Computed values

NbVO5 in C2 by r²SCAN+U => net magnetization 0.00 μ_B/atom
NaTlSe in No. 156 by r²SCAN+rVV10 => net magnetization 0.00 μ_B/atom
ZnSb$_2$ in No. 92 by r²SCAN+rVV10 => net magnetization 0.00 μ_B/atom
HfZrTa2O9 in Pm by r²SCAN => net magnetization 0.00 μ_B/atom
Mg$_2$Zn$_7$V$_6$O$_{24}$ in No. 82 by HSE => net magnetization 0.00 μ_B/atom
Dy6ZnTiO12 in Cm by r²SCAN (remark: 4f moments left out) => net magnetization 0.00 μ_B/atom
Ba$_2$NdFeO$_6$ in No. 225 by r²SCAN+U (remark: 4f moments left out) => net magnetization 0.00 μ_B/atom
Ru2InGa4Al in Pnnm by r²SCAN => net magnetization 0.00 μ_B/atom
ScCo2In in Pmma by r²SCAN (remark: the magnetic order is undecided) => net magnetization 0.00 μ_B/atom
Bi$_4$O$_4$TeCl$_2$ in No. 139 by r²SCAN => net magnetization 0.00 μ_B/atom
LiAlTi2O6 in R3 by r²SCAN => net magnetization 0.00 μ_B/atom
Ba4Pd6Sb17 in I-43m by r²SCAN => net magnetization 0.00 μ_B/atom
monocalcium aluminate (CaAl$_2$O$_4$) in No. 146 by r²SCAN => net magnetization 0.00 μ_B/atom
Pd$_4$CuH$_2$ in No. 12 by r²SCAN => net magnetization 0.00 μ_B/atom
LiZrAlC$_2$ in No. 10 by r²SCAN => net magnetization 0.00 μ_B/atom
ScRh$_2$In in No. 194 by r²SCAN => net magnetization 0.00 μ_B/atom